First-principles data

When Hg₂ZnTe₃ [I-4m2, no. 119] is calculated with PBEsol+D3 (remark: doubtful: it includes the strain energy of another functional's geometry), the formation energy per atom is -0.16 eV/atom. When In₂Ga₂As₃Sb [Pmm2, no. 25] is calculated with DFT-PBEsol, the computed HOMO-LUMO energy gap ΔEHL is 0.000 eV. We ran HSE06+D3(BJ) on a neutral missing selenium atom (V_Se) (site 5 of 7) in SnPt₃SSe₇ [P3m1, no. 156] (supercell of 48 atoms) and found that its electronic DOS in a window of about ±0.4 eV centered on the Fermi energy is 0.138 states/eV per atom. When Fe₇Co₅Ni₂ [P4/mmm, no. 123] is calculated with DFT-r2SCAN, the electronic DOS in a window of about ±0.4 eV centered on the Fermi energy is 0.677 states/eV per atom, the spin polarization near the Fermi level is -59.62 % and the largest local spin magnetic moment μ_spin is 3.174 μB. We ran DFT (LDA) on SbP₃ [R3, no. 146] and found that its Voigt–Reuss–Hill shear modulus is 17.42 GPa, its isotropic Young's modulus in the Voigt–Reuss–Hill (VRH) scheme is 46.03 GPa, its elastic stiffness constant C11 is 73.16 GPa, its elastic stiffness constant C12 is 39.18 GPa, its elastic stiffness constant C13 is 30.39 GPa and its elastic stiffness constant C33 is 50.30 GPa. We ran DFT-r2SCAN on Sn substituting for P in RbAu2PSe4 [I222] (1 in 4) and found that its unit-cell edge length a is 6.601 Å, its b is 8.059 Å, its unit-cell edge length c is 8.917 Å, its average of the 4 shortest interatomic distances from the doping site is 2.550 Å and its volumetric strain based on volume per atom is -0.142 %. When GaAlBi₂(110) surface [I-42d, no. 122] (4.5 Å thick film) is calculated with DFT-HSE06, the CBM depth below vacuum is 3.48 eV. We ran DFT (LDA) on a neutral missing gallium atom (V_Ga) in Sc₂Ga₂Al [P4/mbm, no. 127] (30-atom supercell, referenced to the pure elements) (remark: doubtful: it includes the strain energy of another functional's geometry) and found that its ΔEf is 2.04 eV. When a gold substitutional on copper (Au_Cu) in Co₄Cu [P-6m2, no. 187] (doped with 16.7% gold) is calculated with DFT-r2SCAN, the unit-cell edge length a is 2.492 Å, the unit-cell edge length c is 20.64 Å, the average of the 12 shortest interatomic distances from the doping site is 2.576 Å and the volumetric strain based on volume per atom is 2.395 %. When orthorhombic SrCuO₂(100) surface (5.4 Å thick film) is calculated with DFT-r2SCAN, the electronic DOS in a window of about ±0.2 eV centered on the Fermi energy is 0.332 states/eV per atom. When CaPdCuGa₂ [I-4m2, no. 119] is calculated with DFT-PBEsol, the V/N is 18.2 Å³/atom. We ran DFT-PBEsol on the (100) surface of BaPdP [I41md] (4.4 Å film) and found that its work function Φ is 2.08 eV. When a sheet of InNbO3 [R-3] (1 layer) is calculated with mBEEF (remark: doubtful: it includes the strain energy of another functional's geometry), the formation energy per atom is -2.32 eV/atom. When BaRhO₆I [P312, no. 149] is calculated with DFT-PBEsol, the formation energy per atom is -1.33 eV/atom. When Zr₃PtNi₂Zn₃ [P-62m, no. 189] is calculated with DFT-r2SCAN, the formation energy per atom is -0.58 eV/atom. When the (001) surface of Pd2Te [I4/mmm] (4.1 Å film) is calculated with r2SCAN+rVV10, the work function Φ is 4.25 eV. When a neutral missing cesium atom (V_Cs) in CsAgF₃ [Cmmm, no. 65] (30-atom supercell, referenced to the pure elements) is calculated with PET-MAD-S 1.6 (machine-learned potential) (remark: doubtful), the ΔEf is 5.52 eV. When an aluminum substitutional on zinc (Al_Zn) (4-fold site) in Ba₂Zn₃In₂ [C2/m, no. 12] (1 out of 12) is calculated with optB88-vdW, the electronic DOS in a window of about ±0.4 eV centered on the Fermi energy is 0.662 states/eV per atom. When PtGaAl₄ [I4₁/amd, no. 141] is calculated with DFT-PBEsol (remark: without LO-TO splitting), the top zone-centre optical mode is 371 cm⁻¹. We ran DFT (LDA) on PtSnV2Se8 [C2/m] (remark: doubtful: it includes the strain energy of another functional's geometry) and found that its formation energy per atom is -0.42 eV/atom. When a neutral missing scandium atom (V_Sc) (10-fold site) in Sc₄Ir₂In [R-3m, no. 166] (49-atom supercell, referenced to the pure elements) is calculated with DFT-PBEsol, the ΔEf is 1.95 eV. We ran HSEsol on K₄NaAt₅(11-20) surface [R-3m, no. 166] (7.5 Å thick film) and found that its valence band maximum below the vacuum level is 5.62 eV. When FeCoPd₄ [P4/mmm, no. 123] is calculated with DFT-r2SCAN, the electronic DOS in a window of about ±0.2 eV centered on the Fermi energy is 0.627 states/eV per atom, the spin polarization near the Fermi level is -60.42 % and the largest local spin magnetic moment μ_spin is 3.290 μB. When an antimony substitutional on sulfur (Sb_S) in Rb₂Cu₂STe [Amm2, no. 38] (1 out of 6) is calculated with SOGGA, the computed width of the largest electronic gap close to EF is 1.115 eV and the computed HOMO-LUMO energy gap ΔEHL is 0.101 eV. When a phosphorus substitutional on copper (P_Cu) in chalcopyrite copper aluminum ditelluride (1 out of 8) is calculated with DFT (LDA) (remark: doubtful: it includes the strain energy of another functional's geometry), the energy of substitution is 2.09 eV. When oP10-chromium tetraboride is calculated with DFT-r2SCAN, the electronic DOS in a window of about ±0.4 eV centered on the Fermi energy is 0.108 states/eV per atom, the Voigt–Reuss–Hill shear modulus is 280.7 GPa, the isotropic Young's modulus in the Voigt–Reuss–Hill (VRH) scheme is 632.1 GPa, the νH is 0.126, the longitudinal acoustic velocity (polycrystalline average) is 12.30 km/s and the polycrystalline shear wave velocity is 8.044 km/s. We ran DFT-r2SCAN on VWAl(11-20) surface [P3m1, no. 156] (6.5 Å thick film) and found that its surface energy per unit area is 2.69 J m-2. We ran DFT-HSE06 on CoNiCu₂(11-20) surface [R3m, no. 160] (3.7 Å thick film) (remark: doubtful: it includes the strain energy of another functional's geometry) and found that its surface energy per unit area is 1.55 J m-2. We ran TM on La3Y6In9Bi2Te16 [P1] (close pair) (remark: doubtful: it includes the strain energy of another functional's geometry) and found that its E_int of the pair (< 0 for attraction) is 0.168 eV. When TaTi2Sn2Se10 [P3m1] is calculated with rVV10, the electronic DOS in a window of about ±0.4 eV centered on the Fermi energy is 0.396 states/eV per atom. When neutral zinc on the silver site (Zn_Ag) in Mg₃Y₃Ag₂Zn [P31m, no. 157] (supercell of 27 atoms) is calculated with HSE12, the electronic DOS in a window of about ±0.4 eV centered on the Fermi energy is 0.537 states/eV per atom. When TlHfS₂Cl(010) surface [P2₁/m, no. 11] (12.8 Å thick film) is calculated with DFT-HSE06, the mean nearest-neighbor separation is 2.532 Å, the film thickness t from the outermost nuclear positions is 14.40 Å and the shortest interatomic distance is 2.316 Å.